Computed values

Formula & System & Method & Remark & BDE(0 K) [eV] \\
\hline
vapor-phase elimination of atomic O from InOCl to give InCl & - & ωB97M-V//ωB97X-D3(BJ) & not checked against measurements & 2.07 \\
loss of CF3 from In(CF3)2 to give In(CF3) in the gas phase & - & ωB97M-V//ωB97X-D3(BJ) & not checked against measurements & 0.92 \\
gas-phase dissociation TiCp2Cl2 → TiCp2Cl + Cl & - & PBE0-D3(BJ)//ωB97X-D3(BJ) & not checked against measurements & 3.08 \\
the gas-phase dissociation GeCl2I → GeCl2 + I & - & B2GP-PLYP-D3(BJ)//ωB97X-D3(BJ) & not checked against measurements & 0.83 \\
gas-phase dissociation AlEtCl2 → AlCl2 + C2H5 & - & B2GP-PLYP-D3(BJ)//ωB97X-D3(BJ) & not checked against measurements & 3.27 \\
the gas-phase dissociation GeO(OH)2 → GeO(OH) + OH & - & B2GP-PLYP-D3(BJ)//ωB97X-D3(BJ) & not checked against measurements & 4.10 \\
vapor-phase elimination of atomic F from SiF(NH2)3 to give Si(NH2)3 & - & B2GP-PLYP-D3(BJ)//ωB97X-D3(BJ) & not checked against measurements & 6.99 \\
gas-phase dissociation Hdmap → CH2NMe2 + CH3CHOH & parent molecule: 1-dimethylamino-2-propanol & PBE0-D3(BJ)//ωB97X-D3(BJ) & not checked against measurements & 3.18 \\
vapor-phase elimination of atomic H from ScH3 to give ScH2 & - & r2SCAN-D4//ωB97X-D3(BJ) & not checked against measurements & 2.91 \\
the gas-phase dissociation iPr-amd → (CH3)2CHNC(CH3)NC(CH3)2 + H & parent molecule: the neutral radical of the N,N'-diisopropylacetamidinato ligand & r2SCAN-D4//ωB97X-D3(BJ) & not checked against measurements & 1.46 \\
gas-phase dissociation In(allyl)2 → In(allyl) + allyl & - & PBE0-D3(BJ)//ωB97X-D3(BJ) & not checked against measurements; a structure keeps a stray imaginary mode & 0.30 \\
gas-phase dissociation Ti(NEt2)2 → Ti(NEt2) + NEt2 & - & ωB97M-V//ωB97X-D3(BJ) & not checked against measurements; a ground state's spin is unsure & 3.47 \\
gas-phase dissociation AlCl3(py) → AlCl2(py) + Cl & py: pyridine & r2SCAN-D4//ωB97X-D3(BJ) & not checked against measurements & 5.22 \\
Sb–Cl bond in gas-phase SbCl & - & r2SCAN-D4//ωB97X-D3(BJ) & not checked against measurements & 3.22 \\
gas-phase dissociation AsH(NMe2) → As(NMe2) + H & - & PBE0-D3(BJ)//ωB97X-D3(BJ) & not checked against measurements; a ground state's spin is unsure & 2.85 \\
the gas-phase dissociation SbHF → SbF + H & - & r2SCAN-D4//ωB97X-D3(BJ) & not checked against measurements & 2.53 \\
gas-phase dissociation HfEtCl → HfCl + C2H5 & - & CCSD(T)//ωB97X-D3(BJ) & not checked against measurements; the spin-orbit correction may lower a closed shell slightly too much & 2.93 \\
the gas-phase dissociation BH2(tBu) → BH2 + tBu & - & PBE0-D3(BJ)//ωB97X-D3(BJ) & not checked against measurements & 3.88 \\
the gas-phase dissociation V(OMe)4 → V(OMe)3 + OCH3 & - & PBE0-D3(BJ)//ωB97X-D3(BJ) & not checked against measurements & 3.36 \\
the gas-phase dissociation MoCl(CO)5 → Mo(CO)5 + Cl & - & PBE0-D3(BJ)//ωB97X-D3(BJ) & not checked against measurements & 2.57 \\
gas-phase dissociation IrMe(CO) → Ir(CO) + CH3 & - & PBE0-D3(BJ)//ωB97X-D3(BJ) & not checked against measurements & 2.38 \\
the gas-phase dissociation MoO2H → MoO2 + H & - & r2SCAN-D4//ωB97X-D3(BJ) & not checked against measurements & 3.01 \\
loss of NH2 from WF(NH2) to give WF in the gas phase & - & B2GP-PLYP-D3(BJ)//ωB97X-D3(BJ) & not checked against measurements; a ground state's spin is unsure & 4.62 \\
loss of CO from Ir(SiH3)(CO)2 to give Ir(SiH3)(CO) in the gas phase & - & r2SCAN-D4//ωB97X-D3(BJ) & not checked against measurements & 2.27 \\